Simulation summary

When Ga on In's site in bixbyite In2O3 (Ia-3) (charge +1, spin 1/2, on the In site with 6 O at a mean 2.18 Å, about C1 symmetry, nucleus: In with 6 O at 2.12 to 2.32 Å, 4.85 Å from the atom with the most spin) is calculated with PBEsol on HSE06 geometries, the quadrupole coupling eQVzz/h of ¹¹⁵In is -96.9 MHz and the net spin on the atom (in its Voronoi cell) is 0.002 electrons.